{"formula": "Mo substituting for Ru at the coincidence interface of RuAl(110) with O-terminated α-quartz SiO2(0001)", "case": "substituting on the most compressed Ru site, one solute atom per 1.26 nm², matched at 10:6 surface cells, rotated by 0°, SiO2 strained by 1.1% and -1%", "xc": "DFT (r2SCAN)", "remark": "not checked against measurements; an idealized interface, with no sites tried inside the SiO2; the partner has distorted; may not be fully relaxed; the host has moments that may be an artifact; the interface was relaxed in a higher electronic state", "segregation energy from a substitutional site in bulk RuAl (negative if bound) [eV]": -0.24}
{"formula": "Co-for-Al substitution at the Σ9 (221)[1-10] STGB of CsCl-type RuAl", "case": "area per solute atom of 0.80 nm²", "xc": "RPBE", "remark": "not checked against measurements", "segregation energy from a substitutional site in bulk RuAl (negative if bound) (most stable site) [eV]": -0.44}